DFT results

formula & space group & system & functional & remark & result \\
\hline
TiRh7 & Fm-3m & - & DFT (r2SCAN) & - & formation energy from the elements -0.36 eV per atom \\
TlCdF2Cl & P4mm & - & hybrid DFT (HSE06) & - & theoretical band gap E$_g$ 3.56 eV \\
AuNiTi$_2$ & P4mm, #99 & - & SCAN & doubtful: it includes the strain energy of another functional's geometry & formation energy from the elements -0.47 eV per atom \\
Co$_7$Rh & Fm$\bar{3}$m, #225 & using the RhCu$_7$ cell parameters & DFT-PBEsol & - & density of states within about 0.2 eV of the Fermi energy 1.254 states/eV per atom; spin polarization P close to the Fermi level -67.84 %; largest on-site spin moment 1.853 μ_B \\
SnCu$_2$Te$_3$ & Imm2, #44 & biaxial ε$_∥$ = +2%, (010) plane & DFT-PBEsol & - & density of states within about 0.2 eV of the Fermi energy 0.168 states/eV per atom; E(ε) − E(0) 6.604 meV/atom; average of the two in-plane principal stresses (tension taken as positive) 1.836 GPa \\
Hf$_2$PbSnO$_6$ & R3m, #160 & - & DFT (LDA) & - & hole effective mass (harmonic mean over directions) 1.036 m₀ \\
In$_2$Ni & P4/mmm, #123 & - & DFT-PBEsol & without LO-TO splitting & highest phonon wavenumber at q = 0 (without LO–TO splitting) 216 cm^-1 \\
ZrNbSn & I4/mmm & +1% biaxial strain in the (110) plane & DFT-PBEsol & - & lowest zone-center optical phonon frequency (negative if imaginary) 83.67 cm^-1 \\